First-principles data

r2SCAN gives a Ga atom (bonded to 4 O at 1.84 to 1.88 Å) in InGaZnO4 in the amorphous state (quenched structure 6, no defects) (remark: such values missed their lab check; a learned potential made the glass) a ⁷¹Ga quadrupolar coupling constant C_Q of 16.5 MHz and an EFG asymmetry parameter η of 0.32.